Formula	Symmetry	Method	V/N [A^3/atom]
tetragonal HfPt5Zn2	I4/mmm, no. 139	DFT (r2SCAN)	15.2